With r²SCAN+rVV10, we obtain for an intact Si-O bond near the HfO2/SiO2/Si(110) interface (1.0 Å into the amorphous SiO2 from interface 1, the upper (110) face of Si against SiO2, total charge 0, reaction: among the atoms of Si-O + H2, a step that breaks H-H and forms O-H and Si-H) (remark: one path at one site in one model; may include a change elsewhere in the stack; the reactants have a lower arrangement; not checked against measurements) an energy of the final state relative to the initial state of 0.96 eV.
With HSE06 on r²SCAN geometries, we obtain for an O atom (bonded to 2 Ga and 2 Zn at 1.90 to 2.14 Å) in Ga-Zn-O in the amorphous phase (Ga:Zn at. ratio 2:1) (quenched sample no. 6, free of defects) (remark: such values missed their lab check; a learned potential made the glass) a ¹⁷O quadrupole coupling constant (C_Q) of -2.49 MHz.
Calculations on a niobium–vacancy defect pair (NbHf–VO) in monoclinic hafnium dioxide (charge -3, spin 1, on the O site with 3 Hf at a mean 2.08 Å, about C1 symmetry, nucleus: O with 2 Hf at 1.99 to 2.06 Å and 1 Nb at 2.10 Å, 2.1 Å from the atom with the most spin) with r²SCAN on HSE06 geometries (remark: the ground state is unsure; in a test radical the isotropic part was over 25% off the all-electron value) yield an a_iso(¹⁷O) of -0.94 MHz and an electron–nuclear dipolar coupling constant T for ¹⁷O (A∥ = A_iso + 2T) of 1.35 MHz.
Calculations on an In atom (bonded to 5 O; 3.11 Å from the defect) at interstitial H (charge +1; as a hydroxyl; nearest metals Ga at 2.3 Å, Ga at 2.6 Å, In at 2.6 Å, In at 3.0 Å and Ga at 3.0 Å) in a-In–Ga–Zn–O with cation ratio In:Ga:Zn = 2:3:1 with r²SCAN (remark: not checked against measurements; a learned potential made the glass; without the cell's charged background, about 0.2 eV higher per unit of positive charge; with the core hole its sign may differ) yield an initial-state chemical shift of the In 1s binding energy from its mean in the defect-free film of 0.45 eV and an initial-state In 1s core-level binding energy shift relative to the same atom in the defect-free structure of 0.06 eV.
With r²SCAN+rVV10, we obtain for the reaction Si-O + NH3 → Si-NH2 + H-O of one molecule with one Si-O bond in ZrSiO4 in non-crystalline form (representative scissile bond of 1.64 Å, attacked Si center 4-fold coordinated by O, departing O 2-fold by Si with a bond angle of 120°) (remark: a learned potential made the glass; other bonds change too) a zero-point vibrational energy correction for the pre-reactive complex with respect to the separated molecule and glass of 0.15 eV and a reaction-energy zero-point correction ΔZPE (free gas and pristine glass as reference) of 0.17 eV.
Calculations on a free-standing (111) slab of polar orthorhombic (Pca21) HfO2 with 6 cation layers (polar axis c, with 1 × (OH⁻ added on the positive face and H⁺ added on the negative face), doped with 1 Si for Hf per 45 Å² cell, dopants in the outermost cation layer at the polarization's positive face) with r²SCAN+rVV10 (remark: not checked against measurements) yield a dopant-induced mean bond-vector change of cation layer 1 (layers counted from the polarization's positive face) of 0.72 Å, a dopant-induced mean bond-vector change of cation layer 2 (layers counted from the polarization's positive face) of 0.19 Å, a dopant-induced mean bond-vector change of cation layer 3 (layers counted from the polarization's positive face) of 0.05 Å, a dopant-induced mean bond-vector change of cation layer 4 (layers counted from the polarization's positive face) of 0.02 Å, a dopant-induced mean bond-vector change of cation layer 5 (layers counted from the polarization's positive face) of 0.00 Å and a dopant-induced mean bond-vector change of cation layer 6 (layers counted from the polarization's positive face) of 0.00 Å.
With HSE, we obtain for a chlorine–zirconium defect pair (ClO–ZrAl) in α-aluminium oxide (charge +1, spin 1/2, about C1 symmetry, nucleus: Zr with 5 O at 2.01 to 2.27 Å and 1 Cl at 2.39 Å, part of the defect and with the most spin) a spin-up minus spin-down electron count in the atom's Voronoi cell of 0.682 electrons, a s-projected spin magnetization within the atom's PAW sphere of 0.057 electrons, an atomic p spin population ρ_p (PAW sphere) of -0.002 electrons, a N_d↑ − N_d↓ in the atom's PAW sphere of 0.536 electrons and a f component of the site's PAW-sphere spin magnetisation of 0.001 electrons.
With r²SCAN, we obtain for the 11 O atoms (those within 4 Å of the defect) at an O vacancy (charge +2; the missing O was bonded to 1 Ga and 3 Zn; nearest metals Ga at 1.8 Å, Zn at 2.2 Å, Zn at 2.3 Å, Zn at 2.3 Å and Zn at 3.1 Å) in Ga-Zn-O in the amorphous phase (Ga:Zn at. ratio 1:2) (remark: not checked against measurements; a learned potential made the glass; without the cell's charged background, about 0.2 eV higher per unit of positive charge) an initial-state contribution to the mean oxygen 1s binding-energy shift from the same atoms in the absence of the defect of 0.47 eV.
Calculations on Nb substituting for one Al atom at a depth of 2.1 Å in Al/Co-terminated CoAl(110) with r²SCAN+rVV10 on rescaled rev-vdW-DF2 geometries (remark: the same calculation in rev-vdW-DF2 missed its lab check on pure metals; the slab may have a lower magnetic state) yield a substitutional energy of Nb at the Al site (μ_Nb and μ_Al from the pure solids) of 0.66 eV and an E_seg (vs. equivalent site 4.1 Å deep, negative when this site is preferred) of -0.50 eV.
Calculations on a single Zn atom inserted into the a-Si:H network at 10 at.% H (charge state +2, averaged over the lowest-energy site in each cell) with r²SCAN (remark: this method missed its lab check; a learned potential made the glass; charge or spin leaves the guest in some cells) yield a nearest-neighbor distance of Zn of 2.22 Å.
With HSE06 on r²SCAN+rVV10 geometries, we obtain for monoclinic (P21/c) HfO2 with Si on 3.12% of the cation sites and Sn on 3.12% of the cation sites (stress-free, one quasi-random Hf30SiSnO64 cell) (remark: not checked against measurements) a highest occupied energy level vs. that of the polar Pca2_1 polymorph, aligned on the anions of 0.08 eV and a conduction-band offset relative to the polar Pca21 phase (anion-aligned) of -0.11 eV.
Calculations on a free-standing rutile (P42/mnm) TiO2(110) slab with 6 cation layers (p(2×1), clean surfaces, 1 Zr on Ti sites per 38 Å², dopants in the central layers) with one-shot HSE06 on r²SCAN+rVV10 orbitals and geometries (remark: not checked against measurements; the k-mesh can miss a band edge) yield an ionisation energy I measured to the upper of the slab's two vacuum levels of 8.42 eV and a surface ionization potential on the side where the vacuum level lies lower of 8.20 eV.